compound, space group, case, theory, result
Au4AgSb, "Cmmm, no. 65", -, PET-MAD-S 1.6 (machine-learned potential), shear modulus (Hill average) 9.02 GPa; Young's modulus (Hill average) 26.26 GPa; Poisson's ratio (Hill average) 0.456; longitudinal speed of sound in a polycrystal 2.747 km/s; transverse speed of sound in a polycrystal 0.785 km/s; elastic Debye temperature 99.44 K
Sr2NI, "R-3m, no. 166", -, PBEsol, shear modulus (Hill average) 27.99 GPa; Young's modulus (Hill average) 70.01 GPa; elastic constant C11 89.74 GPa; elastic constant C12 29.88 GPa; elastic constant C13 24.32 GPa
SrLaRu2Si2, "P4mm, no. 99", -, PET-OMAD-S (machine-learned potential), shear modulus (Hill average) 44.48 GPa; Young's modulus (Hill average) 105.7 GPa; elastic constant C11 166.0 GPa; elastic constant C12 61.34 GPa; elastic constant C13 24.43 GPa; elastic constant C33 52.34 GPa
Al5GaNP3As2, Pm, -, PBEsol, shear modulus (Hill average) 45.83 GPa; Young's modulus (Hill average) 117.0 GPa; Poisson's ratio (Hill average) 0.276; Vickers hardness (empirical estimate) 6.921 GPa; longitudinal speed of sound in a polycrystal 6.676 km/s; transverse speed of sound in a polycrystal 3.712 km/s
Cd2MnPN4, "Amm2, no. 38", keeping the Zn2MnPN4 lattice, PBEsol, shear modulus (Hill average) 24.50 GPa; Young's modulus (Hill average) 71.60 GPa; largest spin moment on one atom 2.893 μB; Poisson's ratio (Hill average) 0.461; longitudinal speed of sound in a polycrystal 6.864 km/s; transverse speed of sound in a polycrystal 1.841 km/s
Mn4Fe3Ni, P-4m2, -, SevenNet-l3i5 (machine-learned potential), shear modulus (Hill average) 95.89 GPa; Young's modulus (Hill average) 256.5 GPa; elastic constant C11 321.3 GPa; elastic constant C12 218.8 GPa; elastic constant C13 240.6 GPa; elastic constant C33 324.0 GPa
SrGaB2O6, "R-3, no. 148", -, MACE-MPA-0 (machine-learned potential), shear modulus (Hill average) 35.12 GPa; Young's modulus (Hill average) 94.67 GPa; elastic constant C11 186.4 GPa; elastic constant C12 83.94 GPa; elastic constant C13 72.12 GPa; elastic constant C33 126.1 GPa
SiP, "R-3m, no. 166", -, vdW-DF-C09, shear modulus (Hill average) 34.32 GPa; Young's modulus (Hill average) 81.56 GPa; elastic constant C11 161.4 GPa; elastic constant C12 31.20 GPa; elastic constant C13 10.89 GPa; elastic constant C33 43.89 GPa
CsTaN2O8, C2/m, -, SevenNet-l3i5+D3(BJ) (machine-learned potential), shear modulus (Hill average) 31.73 GPa; Young's modulus (Hill average) 78.60 GPa; Poisson's ratio (Hill average) 0.239; longitudinal speed of sound in a polycrystal 4.509 km/s; transverse speed of sound in a polycrystal 2.641 km/s; elastic Debye temperature 359.2 K
Pd5AuBi4, "Immm, no. 71", -, MACE-MPA-0 (machine-learned potential), shear modulus (Hill average) 14.22 GPa; Young's modulus (Hill average) 40.42 GPa; Poisson's ratio (Hill average) 0.421; longitudinal speed of sound in a polycrystal 2.950 km/s; transverse speed of sound in a polycrystal 1.091 km/s; elastic Debye temperature 132.1 K
YZr8, "P6/mmm, no. 191", -, MACE-MPA-0 (machine-learned potential), shear modulus (Hill average) 39.83 GPa; Young's modulus (Hill average) 103.6 GPa; elastic constant C11 150.7 GPa; elastic constant C12 64.54 GPa; elastic constant C13 49.59 GPa; elastic constant C33 151.8 GPa
SrCuSe2, "Cmcm, no. 63", -, MACE-MPA-0 (machine-learned potential), shear modulus (Hill average) 14.22 GPa; Young's modulus (Hill average) 37.89 GPa; Poisson's ratio (Hill average) 0.332; longitudinal speed of sound in a polycrystal 3.433 km/s; transverse speed of sound in a polycrystal 1.720 km/s; elastic Debye temperature 192.2 K
MnFePd3Ni3, C2/m, -, SevenNet-0 (machine-learned potential), shear modulus (Hill average) 49.33 GPa; Young's modulus (Hill average) 130.4 GPa; Poisson's ratio (Hill average) 0.322; longitudinal speed of sound in a polycrystal 4.410 km/s; transverse speed of sound in a polycrystal 2.259 km/s; elastic Debye temperature 320.3 K
Zn7CuO8, "P4/mmm, no. 123", -, MACE-MPA-0 (machine-learned potential), shear modulus (Hill average) 56.24 GPa; Young's modulus (Hill average) 152.8 GPa; elastic constant C11 229.8 GPa; elastic constant C12 157.2 GPa; elastic constant C13 159.8 GPa; elastic constant C33 212.3 GPa
CoPt3Pd4, C2/m, -, EAM (force field), shear modulus (Hill average) 69.11 GPa; Young's modulus (Hill average) 190.4 GPa; Poisson's ratio (Hill average) 0.378; longitudinal speed of sound in a polycrystal 4.756 km/s; transverse speed of sound in a polycrystal 2.109 km/s; elastic Debye temperature 292.0 K
Mn4C3O, "R-3m, no. 166", -, MACE-MPA-0 (machine-learned potential), shear modulus (Hill average) 63.21 GPa; Young's modulus (Hill average) 155.4 GPa; elastic constant C11 195.4 GPa; elastic constant C12 67.11 GPa; elastic constant C13 34.10 GPa; elastic constant C33 201.8 GPa
Ti4CoAg3, "P4/mmm, no. 123", -, PET-OMat-S (machine-learned potential), shear modulus (Hill average) 30.54 GPa; Young's modulus (Hill average) 83.97 GPa; elastic constant C11 138.8 GPa; elastic constant C12 91.70 GPa; elastic constant C13 98.10 GPa; elastic constant C33 155.9 GPa
BaSiCl6, "Fm-3m, no. 225", -, PBEsol, shear modulus (Hill average) 7.34 GPa; Young's modulus (Hill average) 19.99 GPa; elastic constant C11 61.45 GPa; elastic constant C12 5.34 GPa; elastic constant C44 1.57 GPa
HfPdHg2, P4/mmm, -, PET-OMat-S (machine-learned potential), shear modulus (Hill average) 21.68 GPa; Young's modulus (Hill average) 60.82 GPa; elastic constant C11 134.2 GPa; elastic constant C12 126.5 GPa; elastic constant C13 80.80 GPa; elastic constant C33 115.8 GPa
SrPbF6, R-3, -, PBEsol, shear modulus (Hill average) 18.86 GPa; Young's modulus (Hill average) 49.83 GPa; elastic constant C11 75.32 GPa; elastic constant C12 33.92 GPa; elastic constant C13 21.07 GPa
Ba2SrNb3O9, "Cmmm, no. 65", -, SevenNet-l3i5 (machine-learned potential), shear modulus (Hill average) 74.14 GPa; Young's modulus (Hill average) 193.9 GPa; Poisson's ratio (Hill average) 0.308; longitudinal speed of sound in a polycrystal 6.589 km/s; transverse speed of sound in a polycrystal 3.472 km/s; elastic Debye temperature 478.1 K
CaCuAs, "I4_1md, no. 109", -, MACE-MPA-0 (machine-learned potential), shear modulus (Hill average) 33.42 GPa; Young's modulus (Hill average) 85.42 GPa; elastic constant C11 108.9 GPa; elastic constant C12 30.29 GPa; elastic constant C13 41.69 GPa; elastic constant C33 138.8 GPa
RhCo2Ir2Al5, "P4/mmm, no. 123", -, MACE-MPA-0 (machine-learned potential), shear modulus (Hill average) 113.9 GPa; Young's modulus (Hill average) 291.6 GPa; elastic constant C11 358.1 GPa; elastic constant C12 148.8 GPa; elastic constant C13 158.7 GPa; elastic constant C33 335.6 GPa
Na3TaO4, "I-42m, no. 121", -, MACE-MPA-0 (machine-learned potential), shear modulus (Hill average) 16.71 GPa; Young's modulus (Hill average) 44.40 GPa; elastic constant C11 55.32 GPa; elastic constant C12 34.74 GPa; elastic constant C13 37.48 GPa; elastic constant C33 58.32 GPa
FeCo3Pt, P21/m, -, EAM (force field), shear modulus (Hill average) 47.48 GPa; Young's modulus (Hill average) 130.8 GPa; Poisson's ratio (Hill average) 0.377; longitudinal speed of sound in a polycrystal 4.457 km/s; transverse speed of sound in a polycrystal 1.979 km/s; elastic Debye temperature 292.8 K
La2PtPd, "Pmc2_1, no. 26", -, PET-OMat-S (machine-learned potential), shear modulus (Hill average) 17.73 GPa; Young's modulus (Hill average) 49.33 GPa; Poisson's ratio (Hill average) 0.391; longitudinal speed of sound in a polycrystal 3.248 km/s; transverse speed of sound in a polycrystal 1.372 km/s; elastic Debye temperature 156.8 K
ZrCoNi6, P4/mmm, -, MACE-MPA-0 (machine-learned potential), shear modulus (Hill average) 78.06 GPa; Young's modulus (Hill average) 205.8 GPa; elastic constant C11 293.0 GPa; elastic constant C12 117.8 GPa; elastic constant C13 153.6 GPa; elastic constant C33 260.0 GPa
PtAu8, I4/mmm, -, PET-OMAD-S (machine-learned potential), shear modulus (Hill average) 23.03 GPa; Young's modulus (Hill average) 66.19 GPa; elastic constant C11 211.7 GPa; elastic constant C12 149.4 GPa; elastic constant C13 164.4 GPa; elastic constant C33 195.2 GPa
NaPbLaBr6, P3, -, MACE-MPA-0 (machine-learned potential), shear modulus (Hill average) 12.71 GPa; Young's modulus (Hill average) 33.20 GPa; elastic constant C11 41.26 GPa; elastic constant C12 17.96 GPa; elastic constant C13 24.25 GPa; elastic constant C33 42.96 GPa
CrGaF6, "P-3, no. 147", -, MACE-MPA-0 (machine-learned potential), shear modulus (Hill average) 46.86 GPa; Young's modulus (Hill average) 98.75 GPa; highest zone-centre vibration of the computed cell 630.5 cm⁻¹; energy relative to the R-3 order 1.283 meV/atom; Poisson's ratio (Hill average) 0.054; longitudinal speed of sound in a polycrystal 5.101 km/s
InAl5P6, "C222, no. 21", -, PET-MAD-S 1.6+D3(BJ) (machine-learned potential), shear modulus (Hill average) 43.76 GPa; Young's modulus (Hill average) 110.9 GPa; Poisson's ratio (Hill average) 0.267; Vickers hardness (empirical estimate) 6.608 GPa; longitudinal speed of sound in a polycrystal 6.924 km/s; transverse speed of sound in a polycrystal 3.906 km/s
ZrGaAl2, "P4/mmm, no. 123", -, MACE-MPA-0 (machine-learned potential), shear modulus (Hill average) 57.61 GPa; Young's modulus (Hill average) 146.6 GPa; elastic constant C11 172.3 GPa; elastic constant C12 81.88 GPa; elastic constant C13 72.16 GPa; elastic constant C33 171.6 GPa